At the PBEsol level, the (100) surface of Pt2Au (space group I4/mmm) (5.6 Å film) shows a density of states within about 0.2 eV of the Fermi energy of 1.603 states/eV per atom.
At the optB88-vdW level, a neutral In-on-Cu antisite in CaCuIn4 (space group P21/m) (24-atom cell) shows a density of states within about 0.4 eV of the Fermi energy of 0.335 states/eV per atom.
At the HISS level, a neutral zirconium-site vacancy (VZr) (site 3 of 3) in Zr3Ta3Al2C4 (zirconium tantalum aluminum carbide) (space group #156) (36-atom cell) shows a density of states within about 0.4 eV of the Fermi energy of 0.258 states/eV per atom.
According to PBEsol, a (010)-oriented surface of Pt-Ni compound Pt3Ni4 (space group #71) (3.6 Å film) has a density of states within about 0.2 eV of the Fermi energy of 1.734 states/eV per atom, a spin polarization near E_F of -56.43 % and a largest local magnetic moment (spin contribution) of 0.845 μ_B.